Computed values

Task: estimate the DFT (PBEsol) result for Sc₂Cu₂Ga (P4/mbm, #127) (+2.4% uniaxial strain parallel to [110]).
Answer: uniaxial stress, positive in tension 2.072 GPa

Q: What does DFT (PBEsol) give for In₄AlN₄As (R3m, #160) (-2.4% uniaxial strain parallel to [0001])?
A: The uniaxial stress, positive in tension is -4.434 GPa.

Task: estimate the DFT (r2SCAN) result for MoMnIrGe (F4̄3m, #216) (-1% uniaxial strain parallel to [001]) (remark: doubtful).
Answer: uniaxial stress, positive in tension -2.161 GPa

Task: estimate the DFT (r2SCAN) result for AgPtB (P-3m1) (-1% uniaxial strain along [11-20]).
Answer: uniaxial stress, positive in tension -0.092 GPa